PSn (I4mm); TASK (remark: not checked against measurements); Fermi surface area summed over both spins: 23.9 Å⁻²; mean Fermi velocity: 15.1 ×10⁵ m/s; density of states at the Fermi level: 0.226 states/(eV atom)
pristine TiN(100), reaction [C4H7O]* + Ru(PhEt)(Et-chd) → [C4H7O]Ru(PhEt)* + Et-chd (Ru(PhEt)(Et-chd) = (1-ethyl-1,4-cyclohexadiene)(ethylbenzene)ruthenium) at a full inhibitor layer of butanal (bound by butanal → C4H7O* + ½ H2; 5.6 per nm²), less one molecule per cell,, 1.78 nm² cell; optB88-vdW//r2SCAN+rVV10 (remark: not checked against measurements; the separated products may be too high); reaction energy (from the separated reactants to the separated products): 1.81 eV
pseudomorphic Rh on Cu(110); r2SCAN+rVV10 (remark: this method missed its lab check on wetting); energy per atom to add monolayer 1 from the unstrained bulk metal (negative if it wets): 0.60 eV; energy per atom to add monolayer 2 from the unstrained bulk metal: 0.14 eV; energy per atom to add monolayer 3 from the unstrained bulk metal: 0.26 eV; change in surface energy from the first monolayer, against the bulk metal: 1.08 J/m²; binding energy per atom of the first monolayer against free atoms (positive if bound): 5.18 eV; energy per atom to bury the first monolayer under the substrate's top layer: -0.37 eV
the gas-phase dissociative ionization e⁻ + ZrF4(SMe2) → ZrF4 + Me2S⁺ + 2 e⁻; r2SCAN-D4//ωB97X-D3(BJ) (remark: not checked against measurements); thermochemical threshold energy at 0 K: 9.11 eV
a-SiO2 (4.1 OH/nm²), Mo(CO)6 adsorbed on a full inhibitor layer of benzotriazole (bound by benzotriazole + OH* → C6H4N3* + H2O; 2.1 per nm²), less one molecule per cell,, 1.45 nm² cell; HSE06-D3(BJ)//r2SCAN+rVV10 (remark: not checked against measurements; one patch of a glass that a learned potential made; the reference layer relaxed to a lower form; the slab has a lower form); molecular adsorption energy (negative if bound): -0.66 eV
the reaction CoCp(CO)* → Co(CO)* + (Cp)* on Si-terminated CoSi2(111); rev-vdW-DF2 (remark: this method missed its lab check); activation barrier from the adsorbed reactant: 0.43 eV
single gas-phase pair of neutral Nb and Lu atoms, lowest electronic state found, classical scattering by the repulsive part of the potential, Nb striking Lu at rest, by laboratory energy; scalar-relativistic r2SCAN (remark: not checked against measurements); nuclear stopping cross section (at 153 eV): 330 eV Å²; nuclear stopping cross section (at 459 eV): 655 eV Å²; nuclear stopping cross section (at 1531 eV): 1280 eV Å²; nuclear stopping cross section (at 4593 eV): 2140 eV Å²
InGaZnO4 in the amorphous phase, Zn atom (bonded to 4 O; to 5 O without the defect; 2.26 Å from the defect) at an O vacancy holding one H (charge +1; as H on metal; the missing O was bonded to 2 In and 1 Zn; nearest metals In at 2.1 Å, In at 2.1 Å, Zn at 2.3 Å, Ga at 2.9 Å and Zn at 3.1 Å); DFT-r2SCAN (remark: not checked against measurements; a learned potential made the glass; the structure isn't a minimum in HSE06; without the cell's charged background, about 0.2 eV higher per unit of positive charge; with the core hole its sign may differ); initial-state Zn 1s binding-energy shift (relative to its element's mean in the defect-free film): -0.03 eV; initial-state Zn 1s binding-energy shift (relative to the same atom without the defect): 0.47 eV
hydroxylated anatase-phase TiO2 (001), terminal OH site density 4.7 per nm², reaction O-H* + (O)2Ti(OiPr)2* → (O)3Ti(OiPr)* + iPrOH (later ligand exchange; following O-H* + Ti(OiPr)4 → O-Ti(OiPr)3* + iPrOH and then O-H* + O-Ti(OiPr)3* → (O)2Ti(OiPr)2* + iPrOH; the grafted Ti is bonded to two O of the surface), 1.28 nm² cell; ωB97M-V//r2SCAN+rVV10 (remark: not checked against measurements); reaction energy (to the separated products, at the best site found): 0.95 eV
gas-phase reaction Rh(C2H4)2Cp → Rh(C2H4)2 + Cp; a collision-limit estimate on CCSD(T)//PBE0-D3(BJ) with Lindemann falloff (remark: not checked against measurements); log10 of an upper bound on the rate constant in s⁻¹ (300 °C, in 100 Pa of N2): -13.6
gaseous SnCl(NH2)3, name: triamidochlorotin; r2SCAN-D4//ωB97X-D3(BJ) (remark: not checked against measurements); vertical ionization energy: 9.15 eV; adiabatic ionization energy: 8.66 eV; adiabatic electron affinity: 0.98 eV; anion vertical detachment energy: 2.23 eV
4H-CSi, pair made of nitrogen substituting for carbon and fluorine substituting for carbon, 4H polytype, charge 0, on the C site with 4 Si at 1.89 Å and the C site with 4 Si at 1.88 to 1.90 Å, atom: N with 3 Si at 1.74 to 1.80 Å and 1 F at 2.25 Å, part of the defect; PBEsol ΔSCF on r2SCAN geometries (remark: such values missed their lab check); core-level N 1s binding-energy shift (relative to N on C's site at charge +1): -2.14 eV
Si–C bond-breaking reaction of Si(CH2SiH3)2(OH)-CH2SiH3 (a cluster modeling SiC or SiCO) with F⁻ in water, 3 further explicit waters, etchant at 1 mol/L, an alternative to the lowest path found, direct path with no adduct; r2SCAN-D4/SMD//B3LYP-D4 (remark: this method missed its lab check); Gibbs energy barrier at 25 °C (largest rise from the reactants or any minimum reached first): 141.7 kJ/mol
cubic diamond (C), fluorine substitutional, charge -1, spin 1, about C3v symmetry, nucleus: C with 3 C at 1.46 to 1.48 Å, with the most spin, mean of 3 alike; DD-PBE0 on HSE06 geometries; isotropic ¹³C hyperfine coupling a: 73.6 MHz; axial ¹³C hyperfine coupling b (A∥ = a + 2b): 29.2 MHz; net spin on the atom (in its Voronoi cell): 0.487 electrons
N on O's site in amorphous Ga-Zn oxide (Ga:Zn = 1:5), mean over 4 sites with 1 Ga + 3 Zn around the replaced O; DFT-HSE06 (remark: a learned potential made the glass; not checked against measurements, and a related check on crystals missed); transition level above valence band (+1/-1): 1.34 eV
aqueous cleavage of the Si-Si bond of SiH3-SiH3 (a cluster model of silicon) by F⁻, 3 further explicit waters, etchant at 1 mol/L, associative path; LC-ωPBE-D3(BJ)/SMD//B3LYP-D4 (remark: this method missed its lab check); Gibbs energy of the product complex relative to the separated reactants (25 °C): -26.0 kJ/mol